Simulation summary

We ran r2SCAN on the Ca_{Zr}–V_{O} complex in monoclinic ZrO₂ (charge -2, on the O site with 3 Zr at 2.05 to 2.16 Å, atom: O with 2 Zr at 1.96 to 2.07 Å and 1 Ca at 2.20 Å, 2.2 Å from the defect) (remark: the vacancy's electrons may be shared out unevenly) and found that its QTAIM atomic charge of O in the ground state is -1.30 e and its change in O Bader charge relative to the perfect crystal is 0.00 e.
When the C_{O}–Sr_{Hf} complex in monoclinic HfO₂ (+2 charge state, on the oxygen site with 3 hafnium neighbors between 2.04 and 2.14 Å) is calculated with r2SCAN, the Bader charge on a single O atom at 3.2 Å from the defect centre is -1.34 e, the O Bader charge (mean of 2 atoms, 3.3 Å from defect centre) is -1.33 e, the Bader charge on a single Hf atom at 3.3 Å from the defect centre is 2.60 e, the partial charge q from Bader analysis of one O atom 3.4 Å away from the defect center, the lower in signed value of 2 types there is -1.38 e, the Bader charge on a single O atom at 3.4 Å from the defect centre, the higher of 2 distinct values there is -1.30 e and the Bader charge on a single O atom at 3.6 Å from the defect centre is -1.34 e.
We ran r2SCAN on the Ca_{Al}–Ge_{Al} complex in α-Al₂O₃ (R-3c) (charge 0, atom: O with 2 Al at 1.84 to 1.89 Å, 1 Ge at 1.92 Å and 1 Ca at 2.33 Å, 1.9 Å from the defect) and found that its QTAIM atomic charge of O in the ground state is -1.53 e and its change in O Bader charge relative to the perfect crystal is 0.15 e.
We ran r2SCAN on Al on Ga's site next to Sn on Ga's site in beta-Ga2O3 (C2/m) (charge +1, on the Ga site with 6 O at 1.94 to 2.07 Å) and found that its O Bader charge (mean of 2 atoms, 3.2 Å from defect centre) is -1.40 e, its O Bader charge (mean of 2 atoms, 3.4 Å from defect centre) is -1.30 e, its Bader charge on a single Ga atom at 4.0 Å from the defect centre is 2.00 e, its Bader charge on a single Ga atom at 4.2 Å from the defect centre is 1.99 e, its Bader charge on a single Ga atom at 4.5 Å from the defect centre is 2.00 e and its Bader charge on a single Ga atom at 4.7 Å from the defect centre is 2.00 e.
We ran r2SCAN on the Si_{La}–Y_{La} complex in hexagonal La₂O₃ (P-3m1) (charge +1, atom: O with 1 Si at 1.68 Å, 1 Y at 2.28 Å and 2 La at 2.46 to 2.47 Å, 1.7 Å from the defect) and found that its QTAIM atomic charge of O in the ground state is -1.55 e and its change in O Bader charge relative to the perfect crystal is -0.19 e.
We ran r2SCAN on r2SCAN+rVV10 geometries on a surface O atom (bonded to H and Si, and to Ga of the adsorbate; 3.3 Å below the adsorbate-free surface's top heavy atom) beside intact adsorbed GaCl3 on α-cristobalite SiO₂(101) surface with 2.4 OSi(CH3)3 and 2.4 OH groups per nm² (adsorption density 0.61 nm⁻²) (remark: one of several forms of this termination) and found that its Q_Bader of O (ground state) is -1.45 e and its Bader atomic charge q(O) in the core-hole final state, hole charge counted is -0.90 e.